compound & symmetry & system & theory & theoretical band-gap energy [eV] & observed \\
\hline
rutile tin(IV) oxide & P4$_{2}$/mnm, No. 136 & biaxially strained by -2% in the (001) plane & AM05+SOC & 1.1 & SnO2 (P42/mnm): band gap 3.5 eV (n-type electrode) \\